compound; system; theory; remark; result
atomic N adsorbed on Mo(110) precovered with 1.7 ethylbenzene per nm²; 1.75 nm² cell, PhEt: ethylbenzene; optB88-vdW//rev-vdW-DF2; "the same calculation in rev-vdW-DF2 missed its lab check on clean surfaces; the search may have missed a lower arrangement of the layer"; formation energy (reference species: NH3(g), H2(g)) -1.10 eV
Hf(CH3NCH2)(N(CH3)2)2Cp adsorbed on Hf/N-terminated HfN(100); -; RPBE//rev-vdW-DF2; "the same calculation in rev-vdW-DF2 missed its lab check; some starts fell apart, so it may be short-lived"; formation energy (reference phases: Hf(s), CH4(g), NH3(g), H2(g)) 11.48 eV